Calculated properties

[DD-PBE0 on HSE06 geometries] α-GaN, (Fe(Ga) + N(i)) complex, charge +2, spin 2, about C1 symmetry, nucleus: Ga with 4 N at 1.93 to 1.96 Å, 3.2 Å from the atom with the most spin, mean of 2 alike (remark: may be spin-contaminated; the isotropic part lacks core polarization): A_iso(⁶⁹Ga) = 8.82 MHz, ⁶⁹Ga anisotropic hyperfine parameter b (A∥ = a + 2b) = 1.51 MHz